Computed values

V3NbTa2N6 (P-6) by r2SCAN => electronic density of states near the Fermi level (within about 0.4 eV) 0.211 states/eV per atom
AlNbHfC (P-3m1), neutral v_Hf, supercell size: 32 atoms by WC => electronic density of states near the Fermi level (within about 0.4 eV) 0.488 states/eV per atom
Al2Na2SiGe (P4mm), Zr_Na (next to 4 Al, 4 Ge, 4 Na and 1 Si), 1 of 8 replaced by PBE => electronic density of states near the Fermi level (within about 0.4 eV) 0.319 states/eV per atom
IrCo2Ni2Al5 (R3m) by PBE => electronic density of states near the Fermi level (within about 0.4 eV) 0.502 states/eV per atom, spin polarisation in the vicinity of the Fermi level -9.40 %, maximum site-projected spin moment 0.642 μB
AlNiY (P31m), Li_Ni (9-fold site), 1 of 9 replaced by LDA => electronic density of states near the Fermi level (within about 0.4 eV) 0.742 states/eV per atom
WTa3N4 (P-6m2), O_N (next to 3 Ta and 3 W), O doping level: 25% by LDA => electronic density of states near the Fermi level (within about 0.4 eV) 0.301 states/eV per atom
WTaCN (Pmm2), Nb_Ta, Nb doping level: 12.5% by r2SCAN => electronic density of states near the Fermi level (within about 0.4 eV) 0.090 states/eV per atom
ZrHfSe4 (R-3m), neutral v_Zr, supercell size: 24 atoms by r2SCAN => electronic density of states near the Fermi level (within about 0.4 eV) 0.150 states/eV per atom